Simulation summary

With r2SCAN, we obtain for a (001)-oriented surface of Sc₃RuC₄ (scandium ruthenium carbide) (Immm) a work function of 2.16 eV.
With PBEsol, we obtain for intermetallic Mn₂NbAl(331) surface (Fm-3m) a work function of 4.12 eV.
With r2SCAN, we obtain for a (0001)-oriented surface of Ti₃Mn₂Si₃ (titanium manganese silicide) (P6₃/mcm) a work function of 4.03 eV.
With r2SCAN, we obtain for intermetallic LuScVFe₃(201) surface (P2₁3) a work function of 3.30 eV.
With r2SCAN, we obtain for a (01-11)-oriented surface of Fe₂Co₃Ge (iron cobalt germanide) (P-3m1) a work function of 3.99 eV.
Calculations on a (001)-oriented surface of Zr₂Rh₃Si₄ (zirconium rhodium silicide) (Cmce) with r2SCAN yield a work function of 4.21 eV.
With r²SCAN+rVV10, we obtain for intermetallic ScHg₂Sn(010) surface (Cmcm) a work function of 4.33 eV.
Calculations on a (100)-oriented surface of CoPd₃S₄ (cobalt palladium sulfide) (P4₂/m) with PBEsol yield a work function of 5.05 eV.